We ran PBEsol + non-self-consistent spin-orbit coupling on rescaled r2SCAN geometries on a self-supporting film (orientation (001), thickness 1.23 nm) of palladium monosilicide (space group Pnma) (16-atomic-layer slab, Si-terminated on both sides, unrelaxed spacing of 0.73 Å to the subsurface Pd layer) and found that its DOS at E$_F$ is 0.525 states/(eV atom).

We ran rev-vdW-DF2 on an ordered monolayer of the sulfonic acid C10H5F17O3S (R-SO3H → RSO3* + H*, R = 1H,1H,2H,2H-perfluorodecyl, H* on a surface anion) on clean rutile TiO$_2$(110) slab (2.61 molecules/nm², 1 per cell) (remark: this kind of calculation missed its lab check; sensitive to the slab's thickness; such changes were mostly too negative) and found that its work function change upon coating (vacuum level shift, no band bending) is -0.15 eV.

When dissociation of adsorbed AlH$_3$Br into AlH$_3$* and Br* on Al-terminated ZrAl$_3$(110) (D0₂₃ structure) is calculated with harmonic transition-state theory on rev-vdW-DF2 (remark: this method missed its lab check on barriers), the base-10 logarithm of the forward reaction rate constant in s⁻¹ at 200 °C is 11.5, the base-10 logarithm of the forward reaction rate constant in s⁻¹ at 300 °C is 11.7, the base-10 logarithm of the forward reaction rate constant in s⁻¹ at 400 °C is 11.8 and the log10 of the site-normalized backward rate constant in s⁻¹ at unit coverages, 300 °C is 8.4.

We ran HSE06 on a Li-on-Mg substitution adjacent to the H interstitial in magnesium oxide (space group Fm-3m) (charge state -1, total spin 1/2, approximate point group C3v) (remark: this charge is never the stable one) and found that its sum of H atomic spin populations is 0.53 electrons, its sum of Li atomic spin populations is 0.01 electrons, its sum of Mg atomic spin populations is 0.02 electrons and its sum of O atomic spin populations is 0.43 electrons.

We ran r2SCAN+rVV10 on the band of the O-H stretch of hydrogen-bonded OH bonded to two Al (the lower in wavenumber of 2 such; one mode per cell) at the reacting site after the step O-H* + HfCl4 → O-HfCl3* + HCl on OH-terminated amorphous Al$_2$O$_3$ (7.2 OH nm⁻²) (1.1 nm² surface cell) (remark: not checked against measurements; one small patch, and a learned potential made the glass; other bonds also changed, which the equation doesn't show; the product may have lower forms) and found that its surface-normal component of the infrared intensity per cell is 0.2 km/mol.

When an O atom (bonded to 3 Ga at 1.85 to 1.90 Å) in amorphous indium gallium oxide with an atomic In:Ga ratio of 1:2 (pristine, quenched model 3) is calculated with HSE06 on r2SCAN geometries (remark: such values missed their lab check; a learned potential made the glass), the ¹⁷O quadrupolar coupling constant C_Q is 5.95 MHz.

When the reaction Si-O + CH3OH → Si-OCH3 + H-O of one molecule with one Si-O bond in a-Si$_2$N$_2$O (at one 1.63 Å bond picked for a low transition state and for a low product, with the attacked Si bonded to 3 O and 1 N, and the leaving O to 2 Si at an angle of 120° to the bond, at the transition state) is calculated with r2SCAN+rVV10 (remark: a learned potential made the glass; the attacked bond doesn't fully break), the net Bader charge of the silicon atom under attack is 3.21 e, the leaving O Bader charge is -1.57 e, the Bader charge q of the O from the incoming molecule is -1.37 e and the AIM charge on the hydrogen atom being transferred is 0.65 e.

We ran rev-vdW-DF2 on an ordered monolayer of the phosphonic acid C10H6F17O3P (R-PO(OH)2 → RPO3* + H2, R = 1H,1H,2H,2H-perfluorodecyl) on bare Pt(111) (3.75 molecules per nm², 1 per cell) (remark: this kind of calculation missed its lab check; such tilts were far too large) and found that its cant angle of the chains from the surface normal is 31 degrees.

We ran HSE06 on r2SCAN geometries on cubic BN (F-43m) doped with C on 1.56% of the B sites (1.3×10²¹ cm⁻³) (periodic dopant array, charge state q = 0, cell fixed to the undoped r2SCAN lattice, local symmetry 3m, no SOC) (remark: not checked against measurements) and found that its electron–dopant scattering potential (rms matrix element × cell volume) for states 1.74 Å⁻¹ apart and 0.00 eV from the band edge is 67 eV Å³.

We ran rev-vdW-DF2 on SiH$_3$Cl* dissociation to SiH$_2$Cl* + H* on the (110) face of Si-terminated Mo$_3$Si carrying 3.7 PF$_3$ per nm² (supercell area of 1.35 nm²) (remark: this method missed its lab check on clean surfaces' barriers; the layer rearranges into a higher form than its reference, and a lower one may exist) and found that its activation barrier relative to the adsorbed reactant is 0.25 eV, its reverse activation energy relative to the separately adsorbed products is 0.36 eV, its transition-state energy referenced to the vapour-phase reactant is -0.65 eV and its change in transition-state energy from the clean surface, with both energies relative to the gas is 0.75 eV.

We ran r2SCAN on HSE06 geometries on an Ir-on-Si substitution in 4H-silicon carbide (4H polytype, charge -2, spin 3/2, on the hexagonal site of Si, about C3v symmetry, nucleus: Si with 4 C at 1.83 to 1.90 Å, 3.09 Å from the atom with the most spin, mean of 3 alike) and found that its spin density integrated over the atom's Voronoi cell is 0.025 electrons.

When the reaction Ge-O-H* + Zr(NMe2)4 → Ge-O-Zr(NMe2)3* + HNMe2 (next cycle's ligand exchange; following O-H* + GeCl4 → O-GeCl3* + HCl and then O-GeCl3* + H2O → O-GeCl2(OH)* + HCl and then O-GeCl2(OH)* + H2O → O-GeCl(OH)2* + HCl and then O-GeCl(OH)2* + H2O → O-Ge(OH)3* + HCl; the grafted Ge is bonded to one O of the surface) on (101)-oriented alpha-cristobalite SiO$_2$ with a silanol number of 4.9 OH/nm2 (all single silanols) (cell area 1.63 nm²) is calculated with RPBE//r2SCAN+rVV10 (remark: not checked against measurements), the E$_{ads}$ before reaction (negative = bound) is 0.11 eV, the energy of reaction ΔE$_r$ (reactants and products both separated) is -0.77 eV, the reaction energy from separated reactants to separated products at the most favorable site found is -0.37 eV, the pre-desorption reaction energy E$_{rxn}$ (vs. separated reactants) is -0.70 eV and the E$_{des}$ of the gas-phase product is -0.07 eV.

We ran r2SCAN+rVV10 on 6-atom niobium cluster on the (111) surface of iridium (prior to any reaction with the substrate) (remark: this method missed its lab check; the program warned about an electronic state) and found that its E(heaped or upright) − E(flat-lying) is 1.42 eV.

We ran scalar-relativistic CCSD(T) on an isolated pair of neutral Co and Rh atoms (lowest electronic state found, head-on collision, by centre-of-mass energy) (remark: not checked against measurements; a point of its curve is missing; less sure, as one determinant describes the pair poorly) and found that its minimum internuclear distance at a collision energy of 10 eV is 1.446 angstrom.

We ran HISS + one-dimensional multiphonon theory with HSE06 coupling on a Ti-on-La substitution in hexagonal lanthana (net spin moment: 1 μB for charge +2, 0 μB for charge +1) (remark: the host also self-traps holes; such values missed their lab check badly, and real capture can be far faster) and found that its direct multiphonon-emission cross section for valence-band hole capture at room temperature, q = +1 is 9.2e-17 cm².

We ran TASK on an O vacancy with added Cl near the interface of Al$_2$O$_3$ on In$_{0.5}$Ga$_{0.5}$As(001) terminated by As (1.0 Å deep in a-Al$_2$O$_3$ from interface 1 (top As-terminated (001) surface of In$_{0.5}$Ga$_{0.5}$As)) (remark: one site in one model; one charge is only metastable; the same calculation in HSE06 missed its lab check) and found that its ε(+1/0) − E$_{VBM}$, In$_{0.5}$Ga$_{0.5}$As is 0.90 eV.

We ran HSE06 ΔSCF on r2SCAN+rVV10 geometries on an N atom (in C10H29N5Ta; bonded to 2 C and Ta; N-C 1.45 to 1.46 Å, N-Ta 2.06 Å; one of 2 alike) of reacted Ta(NMe2)5 (split into C8H23N4Ta (on N and Si), H (on N) and C2H6N (on Si)) on adsorbate-free β-Si$_3$N$_4$(0001) (0.67 nm⁻² coverage) (remark: its lab check passed, but had no case like this; the surface is metastable, as it has a lower form; other products may be lower) and found that its BE(N 1s) relative to E$_{vac}$ of the surface prior to adsorption (single-line experimental calibration) is 403.98 eV and its ΔBE(N 1s) vs. the substrate peak is 1.32 eV.

When vanadium at the coincidence-lattice interface of molybdenum (110) with the (0001) face of β-phase Si$_3$N$_4$ (A = 1.05 nm² per solute, coincidence lattice of 15:2 surface meshes, azimuthal rotation 19.5°, Si$_3$N$_4$ strained by 3.6% and 1.5%) is calculated with PBEsol (remark: the same calculation in r2SCAN missed its lab check; an idealized interface, with no sites tried inside the Si3N4; the fracture surfaces are metastable), the effect of solute on work of separation, per solute atom, Rice-Wang (positive = cohesion-enhancing, negative = embrittling), Mo-side fracture surface carrying the solute is 0.21 eV.

When the aqueous cleavage of the Hf-O bond of Hf(OH)3-OTi(OH)3 (a cluster model of doped or mixed HfO2) by acid hydrolysis with H3O⁺ (3 further explicit waters, etchant at 1 mol/L, hydrolysis) is calculated with PBE0-D3(BJ)/SMD//B3LYP-D4 (remark: this method missed its lab check; the change with temperature is unreliable; the metal has fewer neighbors than in many solids, so may react far more easily than its film; the metal may hold too few waters; ωB97M-V's barriers on metals are below measured ones; forms with a further bridge, which can be much lower, were left out), the log10 of the per-bond transition state theory rate in s⁻¹ at 80 °C in 1 M etchant is 1.9 and the log10 of the per-bond transition state theory rate in s⁻¹ at 160 °C in 1 M etchant is 3.7.

When P on Si's site with added H near the interface of SiO2 on Si(001) (3.7 Å into the Si from interface 1) is calculated with HISS (remark: one site in one model; its depth differs with its charge; not checked against measurements), the energy required to remove H as a free atom with E$_F$ at the top of the Si valence band is 1.36 eV.

We ran r2SCAN+rVV10 on the reaction La-O + NH3 → La-NH2 + H-O of one molecule with one La-O bond in a-La$_2$Hf$_2$O$_7$ (at one representative 2.57 Å La–O bond, attacked La coordinated by 6 O, leaving O by 4 La at 97°, 98° and 146° to that bond) (remark: this method missed its lab check on reaction energies; a learned potential made the glass; other bonds change too; the search is unsure in glasses with a metal; the attacked bond doesn't fully break) and found that its reaction Gibbs energy at 25 °C and 1 bar partial pressure of each gas is 1.34 eV, its reaction Gibbs energy at 400 °C and 1 bar partial pressure of each gas is 1.97 eV and its reaction Gibbs energy at 900 °C and 1 bar partial pressure of each gas is 2.76 eV.

We ran r2SCAN molecular dynamics on the recoil ejection of HfF5 from the surface of rearranged form of amorphous HfO2 with F, then modified (O replaced by 2 F: 5.0 per nm²) (kick along the outward normal to the group HfF5 as a whole with ligands that it shared with its neighbours, which has 2 Hf-F and 4 F-Hf bonds to the surface and whose Hf lies 1.82 Å below the highest atom, 1.19 nm² cell at 0 K, one trajectory after a recoil of 7.741 eV, the departing fragment being the kicked atoms with any ligands that hung on them, less any that have broken away) (remark: may be off, as the trajectory didn't conserve energy well; a learned potential made the glass) and found that its upward displacement of the departing fragment at t = 23.04 fs is 0.51 angstrom, its upward displacement of the departing fragment at t = 53.04 fs is 1.02 angstrom, its upward displacement of the departing fragment at t = 89.04 fs is 1.51 angstrom, its upward displacement of the departing fragment at t = 140.04 fs is 2.02 angstrom, its upward displacement of the departing fragment at t = 212.04 fs is 2.50 angstrom and its upward displacement of the departing fragment at t = 314.03 fs is 3.01 angstrom.

When one impact of a neutral 25 eV Xe atom on initially bare Si(100), with buckled dimers (p(2×2)), after adding 10.2 Cl per nm² (incident along the normal, aimed at a point 0.1 Å from the highest Si atom, on a line that passes 1.85 Å from Cl 1.0 Å above the top and 0.10 Å from Si at the top, slab at 0 K, depths below the host's highest atom, negative above it) is calculated with r2SCAN molecular dynamics (remark: one trajectory, not a mean), the potential energy change at 1.3 fs is -0.02 eV, the potential energy change at 11.6 fs is 0.06 eV, the potential energy change at 22.3 fs is 0.75 eV, the potential energy change at 33.5 fs is 3.53 eV, the potential energy change at 46 fs is 8.41 eV and the potential energy change at 51.9 fs is 9.96 eV.

When an O atom (neighbours Ga at 1.80 Å (which has 4 O), Ga at 1.85 Å (4 O), Zn at 1.97 Å (4 O); 2.37 Å from the defect) at an O vacancy (charge +1; the missing O was bonded to 2 Ga and 1 Zn; nearest metals Ga at 1.7 Å, Zn at 2.3 Å, Ga at 3.1 Å, Ga at 3.3 Å and Ga at 3.4 Å) in amorphous gallium zinc oxide with an atomic Ga:Zn ratio of 2:1 is calculated with r2SCAN (remark: not checked against measurements; a learned potential made the glass; it may ionize in a larger cell; this form is never the stable one in HSE06), the Fermi contact coupling A$_{iso}$ of ¹⁷O is -96.0 MHz, the smallest-magnitude principal value of the ¹⁷O hyperfine tensor is -85.0 MHz, the ¹⁷O hyperfine principal value (intermediate in magnitude) is -86.0 MHz and the principal ¹⁷O HFCC (largest in magnitude) is -118 MHz.